When the Σ11 (113)[1-10] symmetric tilt grain boundary in fcc Cu (pulled along its normal at 0 K with the lateral lattice held, 22-site bicrystal 2.5 Å across at its narrowest with boundaries 12 Å apart, 450 eV cutoff, strain counted from the clean bicrystal's length) is calculated with r2SCAN, the distance between the Cu-Cu neighbours that the load stretches most (at 0% strain) is 2.39 Å and the radius of the largest void, to the nearest nucleus (at 0% strain) is 1.9 Å.